DFT results

| Compound | Case | Method | Remark | NQCC C_Q for ¹⁷O [MHz] | η_Q |
|---|---|---|---|---|---|
| InGaZnO4 with an amorphous structure | O atom (bonded to 2 Ga and 1 Zn; 3.45 Å from the defect) at an O vacancy (charge +2; the missing O was bonded to 1 In and 2 Ga; nearest metals Ga at 1.9 Å, Ga at 2.2 Å, In at 2.3 Å, Zn at 2.8 Å and Zn at 2.9 Å) | r2SCAN | such values missed their lab check; a learned potential made the glass | 4.40 | 0.34 |